According to r²SCAN+SOC, orthorhombic Nb2Pd3 intermetallic in Immm, No. 71 (-1.5% [010] uniaxial strain) has a calculated energy gap of 0.00 eV.
At the DFT-LDA level, AuTlSe2 in C2 shows a calculated energy gap of 0.00 eV.
According to r²SCAN, rhombohedral magnesium lead tin sulfide (MgPb3SnS5) in R3m, No. 160 (uniaxial ε_[0001] = -3.6%, ε_⊥ = 0) has a calculated energy gap of 0.41 eV.
According to HSE, trigonal gallium aluminum arsenide (GaAlAs2) in P3m1, No. 156 (+0.5% biaxial strain parallel to (0001)) has a calculated energy gap of 1.53 eV.
According to HSE, monoclinic Be2Zn4S2Te3Se in C2, No. 5 has a calculated energy gap of 2.32 eV.
At the HSE level, tetragonal TiPt2In intermetallic in P4/mmm, No. 123 (cell parameters taken from ScPt2In) shows a calculated energy gap of 0.00 eV.
According to HSE, SrCa5S6 in C2/m has a calculated energy gap of 3.44 eV.
According to GGA-PBEsol, hexagonal YAgZn intermetallic in P-6m2, No. 187 has a calculated energy gap of 0.00 eV.